First-principles data

Compound & Symmetry & Theory & Formation energy [eV per atom] \\
\hline
Ba$_6$Sn$_3$Al$_2$In & Cm, monoclinic & r²SCAN & -0.5 \\